{"compound": "Cs5Nb2S4Br9", "space_group": "Immm", "system": "Nb_Br (q = 0) defect (site 1 of 3), calculated in a cell of 40 atoms", "method": "DD-r2SCANH", "calculated largest energy gap near the Fermi level [eV]": 2.289, "calculated HOMO-LUMO gap [eV]": 2.289, "net spin magnetic moment per cell [μB]": 6, "largest atomic spin magnetic moment [μB]": 4.630}
{"compound": "Ta2WAl", "space_group": "P4/mmm", "method": "HSE06", "density of states within about 0.4 eV of the Fermi energy [states/eV per atom]": 0.410}
{"compound": "ZrCu7Al5", "space_group": "Cm", "method": "PBEsol", "density of states within about 0.4 eV of the Fermi energy [states/eV per atom]": 0.299}
{"compound": "AuCu3In", "space_group": "Imma", "system": "(001) surface, 6.4 Å film", "method": "LDA", "calculated energy band gap [eV]": 0.00}
{"compound": "K2Y2Si2SeS7", "space_group": "P1", "method": "MACE-MPA-0 (machine-learned potential)", "vt (polycrystal) [km s⁻¹]": 2.134, "Debye temperature ΘD from the average sound velocity [K]": 238.5}
{"compound": "TiSi3C4", "space_group": "Cm", "method": "PBEsol", "remark": "without LO-TO splitting", "highest optical phonon frequency at Γ [1/cm]": 809}
{"compound": "Rb2LiCdF6", "space_group": "Fm-3m", "system": "K_Li defect, 1/4 substitution", "method": "r2SCAN", "lattice parameter along the a axis [Å]": 8.623, "average distance from the dopant site to its 6 nearest neighbors [Å]": 2.311, "relative change in mean atomic volume [%]": 8.338}
{"compound": "CsBH4", "system": "(001)-oriented film, ca. 14 Å thick, in the ordered crystal's own setting, outermost H sites occupied by F", "method": "PBEsol", "calculated energy band gap [eV]": 4.79}
{"compound": "Cu2Sn3", "space_group": "P6_3/mmc", "system": "(0001) face, film 18.8 angstroms in thickness", "method": "PET-OMat-S (machine-learned potential)", "surface formation energy [J/m²]": 0.60}
{"compound": "Y3Ir2In4", "space_group": "P-6", "method": "rVV10", "remark": "doubtful: it includes the strain energy of another functional's geometry", "enthalpy of formation [eV per atom]": -0.60}
{"compound": "Pd2Zn3Al2", "space_group": "C2/m", "system": "(100) face, film 8.7 angstroms in thickness", "method": "TASK", "work function φ [eV]": 4.34}
{"compound": "LaSc2In3", "space_group": "P4/mmm", "system": "(101) surface, 10.3 Å film", "method": "HSE06", "density of states within about 0.2 eV of the Fermi energy [states/eV per atom]": 0.513}
{"compound": "ZrTiPd2Cu2Al2", "space_group": "P-4m2", "system": "Sc substituting for Ti, 1 in 4", "method": "r2SCAN+SOC", "density of states within about 0.4 eV of the Fermi energy [states/eV per atom]": 0.445}
{"compound": "CdI2", "system": "Zn_Cd defect in a sheet, 1/16 substitution", "method": "AM05", "CBM depth below vacuum [eV]": 3.63}
{"compound": "InGa6AlSb8", "space_group": "P1", "system": "V_Sb (q = 0) defect (site 7 of 8), supercell size: 32 atoms, reference: pure elements", "method": "TM", "remark": "doubtful: it includes the strain energy of another functional's geometry", "E_f [eV]": 2.84}
{"compound": "Ba3Pd3Cu", "system": "(001)-oriented film, ca. 15 Å thick, in the ordered crystal's own setting, outermost Pd sites occupied by Rh", "method": "HSEsol+SOC", "density of states within about 0.2 eV of the Fermi energy [states/eV per atom]": 0.385}
{"compound": "α-PbO2", "space_group": "Pbcn", "system": "Zn substituting for Pb, 1 in 8", "method": "r2SCAN", "substitution energy [eV]": 2.65}
{"compound": "V3WCr", "space_group": "C2/m", "system": "(110) face, film 8.7 angstroms in thickness", "method": "PBEsol", "density of states within about 0.2 eV of the Fermi energy [states/eV per atom]": 1.097}
{"compound": "CaPt2O4", "space_group": "P42/mmc", "method": "r2SCAN+rVV10", "density of states within about 0.4 eV of the Fermi energy [states/eV per atom]": 0.588}
{"compound": "MoSSe", "space_group": "R3m", "system": "sheet, 1 layer", "method": "MS1", "remark": "doubtful", "CBM depth below vacuum [eV]": 4.38}
{"compound": "Ni8InSn2", "space_group": "Immm", "system": "(001) surface, 5.5 Å film", "method": "LDA", "density of states within about 0.2 eV of the Fermi energy [states/eV per atom]": 1.123}
{"compound": "SrScAs", "space_group": "I4/mmm", "method": "MACE-MPA-0 (machine-learned potential)", "elastic stiffness constant C44 [GPa]": 27.33, "isotropic Poisson ratio (VRH)": 0.196, "vL (polycrystal) [km s⁻¹]": 3.866, "vt (polycrystal) [km s⁻¹]": 2.377, "Debye temperature ΘD from the average sound velocity [K]": 261.7}
{"compound": "Sr2Zn6In", "space_group": "P-3m1", "method": "PBEsol", "average volume per atom [Å^3/atom]": 20.5}
{"compound": "ScNiSi3", "space_group": "Cmmm", "system": "(100) face, film 7.6 angstroms in thickness", "method": "HSE06", "remark": "doubtful: it includes the strain energy of another functional's geometry", "surface formation energy [J/m²]": 1.63}
{"compound": "Sn3Ge3Si", "space_group": "Cm", "method": "PET-MAD-S 1.6 (machine-learned potential)", "shear modulus (VRH average) [GPa]": 29.15, "Hill Young's modulus EH [GPa]": 73.83, "isotropic Poisson ratio (VRH)": 0.267, "calculated Vickers hardness (empirical relation) [GPa]": 4.401}
{"compound": "ZrTiSi2O8", "space_group": "Cm", "system": "Nb substituting for Ti, 1 in 4", "method": "r2SCAN", "net spin magnetic moment per cell [μB]": 1, "largest atomic spin magnetic moment [μB]": 0.311}
{"compound": "CaNbIr2Al", "space_group": "I-4m2", "system": "(100) face, film 6.2 angstroms in thickness", "method": "SG4", "remark": "doubtful: it includes the strain energy of another functional's geometry", "surface formation energy [J/m²]": 1.77}
{"compound": "YAu4Zn3", "space_group": "R-3m", "system": "(10-10) surface, 3.8 Å film", "method": "HSE06", "calculated energy band gap [eV]": 0.00}
{"compound": "Ca2Pt4Al3Si", "space_group": "P-4m2", "system": "Sn_Al defect (5-fold site), 1/12 substitution", "method": "BEEF-vdW", "density of states within about 0.4 eV of the Fermi energy [states/eV per atom]": 0.488}
{"compound": "Ga2BP3", "space_group": "P3m1", "system": "(11-20) face, film 5.4 angstroms in thickness", "method": "HISS", "calculated energy band gap [eV]": 0.77}
{"compound": "HfAgZn", "space_group": "P-62m", "method": "HSEsol", "density of states within about 0.4 eV of the Fermi energy [states/eV per atom]": 0.468}
{"compound": "Y6CuBi2", "space_group": "P31m", "system": "neutral Bi interstitial, 27-atom cell", "method": "PBEsol", "spin polarization ratio near the Fermi energy [%]": -0.19}